LDA on rescaled PBEsol geometries gives the ledge along [1$\bar{1}$0] on the (110)-oriented surface of Cu [Fm$\bar{3}$m, no. 225] (unreconstructed, one layer high) (remark: the same calculation in r2SCAN+rVV10 missed its lab check; not converged with the slab's thickness or the k-mesh) a step formation energy β per unit length extrapolated to infinite terrace width from 5.4–16.1 Å wide terraces of 2.9 meV/Å.